Computed values

Q: What does PBEsol give for Yb2AgAuIn4 intermetallic (space group Amm2, no. 38) (+3% uniaxial strain along [010])?
A: The energy relative to the unstrained cell is 4.440 meV/atom and the uniaxial stress, positive in tension is 2.201 GPa.

Task: estimate the PBEsol result for Zr6CuSn (space group Pm-3).
Answer: volume 20 Å³/atom

Q: What does RPA@r2SCAN give for HfZrN2 (space group P-6m2)?
A: The formation energy is -1.8 eV/atom.

Task: estimate the SCAN+rVV10 result for Nb2NiPt (space group P2/m) (+0.75% biaxial strain in the (001) plane).
Answer: density of states within about 0.2 eV of the Fermi level 0.948 states/eV per atom

Q: What does sX-LDA give for LiZn2AlSe4 (lithium zinc aluminum selenide) (space group I-4, no. 82)?
A: The volume is 22 Å³/atom.

Task: estimate the r2SCAN+rVV10 result for CaVAsO6 (space group P312, no. 149).
Answer: computed smallest direct gap 2.171 eV

Q: What does HSE06+D3(BJ) give for C8H20AsLiO4 (space group C2/c, no. 15) (at 12 GPa)?
A: The computed band gap is 0.9 eV.

Task: estimate the r²SCAN result for BaCuTe2 (barium copper telluride) (space group P4/nmm, no. 129).
Answer: density of states within about 0.2 eV of the Fermi level 0.215 states/eV per atom

Task: estimate the PBEsol result for MgZn6S6Se (space group R3m, no. 160) (+2% biaxial strain in the (0001) plane).
Answer: electron effective mass 0.16 m_e

Q: What does HSE06 give for HfPdAg (space group I4mm) (-0.5% uniaxial strain along [110])?
A: The computed band gap is 0.0 eV.

Q: What does PBEsol give for La2Ag3Sn6 intermetallic (space group I4mm, no. 107)?
A: The density of states within about 0.4 eV of the Fermi level is 0.417 states/eV per atom.

Task: estimate the HSE06 result for Zn3Mg3Se2Te4 (space group Cm, no. 8).
Answer: computed smallest direct gap 2.349 eV

Q: What does B3PW91 give for Ga3AlN3P (space group R3m) (-1.5% biaxial strain in the (0001) plane, other dimensions held)?
A: The computed smallest direct gap is 1.284 eV.

Task: estimate the PBEsol+DMFT result for Ir12Co2Ni intermetallic (space group I4/m, no. 87) (+0.8% biaxial strain in the (001) plane).
Answer: largest lasting moment of a d shell in the paramagnet 0.548 μB, largest instantaneous moment of a d shell 1.582 μB and mass enhancement of the quasiparticles 1.275

Q: What does PET-OMAD-S (machine-learned potential) give for Ru7In3 (space group C2/m)?
A: The shear modulus (Hill average) is 38.17 GPa, the Young's modulus (Hill average) is 108.0 GPa, the Poisson's ratio (Hill average) is 0.415, the longitudinal speed of sound in a polycrystal is 4.775 km/s, the transverse speed of sound in a polycrystal is 1.822 km/s and the elastic Debye temperature is 248.4 K.

Task: estimate the AK13 result for Hg2Zn3Se4Te (space group Imm2).
Answer: electron effective mass 0.13 m_e